Simulation summary

| compound | system | theory | remark | work of cleaving inside the Ir, leaving its interfacial layer attached [J/m²] |
|---|---|---|---|---|
| coincidence interface of Ir(111) with β-Si3N4(0001) | matched at 25:3 surface cells, rotated by 30°, Si3N4 strained by 3.2% and 3.2% | RPBE | not checked against measurements; an idealized interface | 3.49 |
| coincidence interface of Ir(111) with Ta-terminated WC-type TaN(0001) | matched at 16:13 surface cells, rotated by 13.9°, TaN strained by 2.7% and 2.7% | RPBE | not checked against measurements; an idealized interface | 3.00 |